DFT-PBEsol gives Co-site Ga (Ga_Co) (site 1 of 2) in Co3Ru3Ta2 (#25) (site fraction 1/12) a N(E) within ~0.4 eV of EF of 1.054 states/eV per atom.
DFT-PBEsol gives OsLiBa2O6 (#225) a N(E) within ~0.4 eV of EF of 0.529 states/eV per atom.
WC gives bcc W a N(E) within ~0.4 eV of EF of 0.487 states/eV per atom.
r2SCAN+SOC predicts that Zr substituting for W (11-fold site) in WAl3 (C2/m) (25% Zr) has a N(E) within ~0.4 eV of EF of 0.323 states/eV per atom.
DFT-r2SCAN gives a neutral Cr vacancy in CrNiN2 (I-42d) (32-atom cell) (remark: doubtful) a N(E) within ~0.4 eV of EF of 0.388 states/eV per atom, a DOS spin polarization near EF of -50.61 %, a total spin moment per cell of 5.91 μ_B and a maximum site-projected spin moment of 1.406 μ_B.
DFT-HSE06 predicts that Cu2GeS2Se (Imm2) has a N(E) within ~0.4 eV of EF of 0.009 states/eV per atom.
r2SCAN+rVV10 predicts that PtNb2Si2 (#127) has a N(E) within ~0.4 eV of EF of 0.520 states/eV per atom.
DFT-r2SCAN predicts that Ga-site Si (Si_Ga) in GaPtMg2O6 (#146) (site fraction 1/4) has a N(E) within ~0.4 eV of EF of 0.381 states/eV per atom.
r2SCAN+SOC gives Hf-site Y (Y_Hf) (12-fold site) in Hf5Te4 (#87) (x_Y = 6.67%) a N(E) within ~0.4 eV of EF of 0.571 states/eV per atom.
DFT-PBEsol predicts that Cu substituting for Ni (next to 4 Al and 8 Ni) in ZrNi6Al (P4/mmm) (1 in 24) has a N(E) within ~0.4 eV of EF of 0.662 states/eV per atom.
DFT-HSE06 predicts that Ru-site In (In_Ru) in Al3Ru2 (#139) (site fraction 1/10) has a N(E) within ~0.4 eV of EF of 0.206 states/eV per atom.
r2SCAN+rVV10 predicts that a neutral Ge-on-Sn antisite in SnGe7 (C2/m) (32-atom cell) has a N(E) within ~0.4 eV of EF of 0.034 states/eV per atom.
rVV10 predicts that In-site Si (Si_In) in Ge2BiInTe5 (#156) (site fraction 1/4) has a N(E) within ~0.4 eV of EF of 0.304 states/eV per atom.
HISS gives GaZr4N3 (#194) a N(E) within ~0.4 eV of EF of 0.213 states/eV per atom.
DFT-PBEsol predicts that Ba substituting for Cs in CsRb3K2As2 (P3m1) (1 in 4) has a N(E) within ~0.4 eV of EF of 0.192 states/eV per atom.
r2SCAN+SOC predicts that Hf substituting for La in LaCuO3 (R-3c) (1 in 8) has a N(E) within ~0.4 eV of EF of 0.277 states/eV per atom.
DFT-r2SCAN predicts that a neutral Ti interstitial in Ti4MnSe8 (I-4m2) (26-atom cell) has a N(E) within ~0.4 eV of EF of 0.492 states/eV per atom, a DOS spin polarization near EF of 58.11 %, a total spin moment per cell of 17.45 μ_B and a maximum site-projected spin moment of 4.426 μ_B.
DFT (LDA) predicts that a neutral missing C atom (v_C) (site 2 of 2) in Si2CGe (#26) (32-atom simulation cell) has a N(E) within ~0.4 eV of EF of 0.167 states/eV per atom.
optB88-vdW predicts that Ni-site Re (Re_Ni) in L12 FeNi3 (site fraction 1/24) has a N(E) within ~0.4 eV of EF of 0.949 states/eV per atom, a DOS spin polarization near EF of -50.79 % and a maximum site-projected spin moment of 2.783 μ_B.
r2SCAN+SOC predicts that a neutral missing Nb atom (v_Nb) (next to 4 C and 2 N) in Nb2Hf4C3N3 (#10) (24-atom simulation cell) has a N(E) within ~0.4 eV of EF of 0.201 states/eV per atom.
BLYP gives Ta-site Nb (Nb_Ta) in MoTaZr2C4 (#1) (site fraction 1/4) (remark: doubtful: the cells may differ in a second way, such as a distortion that only some of them made, so their differences needn't come from the stated change) a N(E) within ~0.4 eV of EF of 0.349 states/eV per atom.
vdW-DF3-opt1 gives a neutral Zn antisite on the Sn site (Zn_Sn) in SnZn2Mg3 (#123) (54-atom simulation cell) a N(E) within ~0.4 eV of EF of 0.360 states/eV per atom.
HSEsol predicts that AlHf2Si2 (#71) has a N(E) within ~0.4 eV of EF of 0.357 states/eV per atom.
DFT-r2SCAN gives a neutral Te antisite on the Ti site (Te_Ti) in Ti3Te (#223) (32-atom simulation cell) a N(E) within ~0.4 eV of EF of 1.071 states/eV per atom.
DFT-PBEsol gives Te-site S (S_Te) in kotulskite (PdTe) (#194) (site fraction 1/16) a N(E) within ~0.4 eV of EF of 0.523 states/eV per atom.
optB86b-vdW gives Ti3Zr3GeSi2 (#157) a N(E) within ~0.4 eV of EF of 0.801 states/eV per atom.
DFT-PBEsol gives a neutral missing Ti atom (v_Ti) (5-fold site) in ordered Zr2.5Ti2.5Ge3 (#38) (32-atom simulation cell) a N(E) within ~0.4 eV of EF of 0.646 states/eV per atom.
vdW-DF2 predicts that a neutral Pu vacancy in PuRh3 (Pm-3m) (32-atom cell) has a N(E) within ~0.4 eV of EF of 1.604 states/eV per atom, a DOS spin polarization near EF of 48.23 %, a total spin moment per cell of 24.2 μ_B and a maximum site-projected spin moment of 4.142 μ_B.
r2SCAN+rVV10+SOC predicts that Nb substituting for Ti (next to 3 C and 1 N) in Ti8C3N2 (C2/m) (1 in 16) has a N(E) within ~0.4 eV of EF of 0.471 states/eV per atom.
DFT-r2SCAN gives InAu2Bi (Pmma) a N(E) within ~0.4 eV of EF of 0.388 states/eV per atom.
DFT (LDA) predicts that Sn2Pd3Ca2 (#160) has a N(E) within ~0.4 eV of EF of 0.531 states/eV per atom.
DFT-r2SCAN predicts that Ga4Co3Mn (#123) (remark: doubtful) has a N(E) within ~0.4 eV of EF of 0.426 states/eV per atom, a DOS spin polarization near EF of -7.12 % and a maximum site-projected spin moment of 3.268 μ_B.